Pb2IrCa [Cmcm]
functional: HSEsol
density of states within about 0.2 eV of the Fermi level: 0.382 states/eV per atom

IrSnSe4 [P2/m], on the lattice of IrSnS4
functional: LDA
density of states within about 0.2 eV of the Fermi level: 0.330 states/eV per atom

PtSi4 [Ccce], at 2.5 GPa
functional: v2-sregTM
density of states within about 0.2 eV of the Fermi level: 0.103 states/eV per atom

Nb2Se [P4/nmm], +2% biaxial strain in (001), no Poisson relaxation
functional: r2SCAN+D3(BJ)
density of states within about 0.2 eV of the Fermi level: 0.577 states/eV per atom
energy relative to the unstrained cell: 16.68 meV/atom
mean in-plane stress, positive in tension: 6.827 GPa

Sn3S4Te2 [P-3m1]
functional: rev-vdW-DF2
density of states within about 0.2 eV of the Fermi level: 0.361 states/eV per atom

PdY [Cmcm], lattice fixed to that of YCu
functional: r²SCAN
density of states within about 0.2 eV of the Fermi level: 0.643 states/eV per atom
mean Fermi velocity: 4.997 10⁵ m/s
shear modulus (Hill average): 30.63 GPa
Young's modulus (Hill average): 83.67 GPa
Poisson's ratio (Hill average): 0.366
longitudinal speed of sound in a polycrystal: 4.382 km/s

Ni5SnAs2 [Immm]
functional: r²SCAN
density of states within about 0.2 eV of the Fermi level: 0.642 states/eV per atom

Ge7Si2C [R3m], under 3 GPa pressure
functional: GFN1-xTB (tight binding)
density of states within about 0.2 eV of the Fermi level: 0.096 states/eV per atom